Relaxed structures from a DFT study of the gas-phase protolysis BCl3 + (CH3)3CNH2 → BCl2NHC(CH3)3 + HCl

They can include metastable forms and fragments. Learned potentials proposed many of the starting structures.

The reactants' complex (1 B, 4 C, 3 Cl, 11 H and 1 N atoms, singlet), relaxed in ωB97X-D3(BJ):
20
pbc="F F F"
Cl 2.928 0.42 0.436
B 1.941 -1.111 0.488
Cl 1.59 -1.677 2.195
Cl 2.722 -2.457 -0.509
C 0.02 1.372 -1.05
H 0.069 1.016 -2.093
H 1.006 1.756 -0.764
H -0.705 2.199 -1.014
C -0.444 0.259 -0.109
C -1.82 -0.258 -0.546
H -2.172 -1.065 0.117
H -2.557 0.557 -0.503
H -1.797 -0.637 -1.581
C -0.489 0.737 1.34
H -0.824 -0.06 2.018
H -1.201 1.574 1.407
H 0.495 1.087 1.678
N 0.51 -0.918 -0.26
H 0.716 -1.026 -1.253
H 0.011 -1.769 0.004
